DFT results

α-cristobalite SiO$_2$(101) surface with 4.9 single silanol groups per nm², band of the O-H stretch of hydrogen-bonded OH bonded to Si (one mode per cell) at the reacting site before the step Y-O-H* + HfCl4 → Y-O-HfCl3* + HCl (earlier: YCp3 binds at O-H and loses Cp as CpH, then H2O replaces the grafted group's Cp with OH, releasing CpH (twice)), in-plane cell area of 1.6 nm² / PBEsol (remark: such values missed their lab check in r2SCAN+rVV10; one OH had gained or lost an atom beforehand, which the equation doesn't show) / ω$_{harm}$ 3264 cm^-1